[Ni(C2H7NO)2(H2O)2]²⁺ in aqueous solution, octahedral, triplet, ligand bound by 2 alcohol OH and 2 amine N, protonated at coordinated alcohol O ×2; ligand, in any protonation state: ethanolamine by ωB97M-V/SMD//B3LYP-D4 with no outer waters -> Ni-N(amine) bond order (Wiberg) 0.24, lowest Wiberg bond order from Ni to the ligand's alcohol OH 0.14, highest Wiberg bond order from Ni to the ligand's alcohol OH 0.15, Ni–OH2 Wiberg bond index 0.15